1. gaseous Pd(OH)(Me-amd)⁻, doublet, anion of: (N,N'-dimethylacetamidinato)(hydroxo)palladium: ωB97X-D3(BJ) r(Pd-O) 2.033 Å, shortest centre–ligand Pd–N bond distance 2.095 Å, longest Pd–N distance from the central atom to a ligand 2.581 Å, N-Pd-N bond angle 56 degrees, N-Pd-O bond angle (min.) 128 degrees, largest ∠N–Pd–O 175 degrees